Computed values

- Ti adatom on Si/Ti-terminated C54 TiSi2(100), as-cut bulk termination, a the shortest axis, c the longest axis: r2SCAN (remark: not checked against measurements; a lower path may exist; may depend on the cell's size; uses lower magnetic states in which it wasn't relaxed; this ideal face wouldn't be stable in equilibrium; the path runs obliquely to this direction) effective attempt frequency ν* (Vineyard) for migration across [0-11] 220 THz, ν_imag at the saddle point (magnitude), across [0-11] 2.5 THz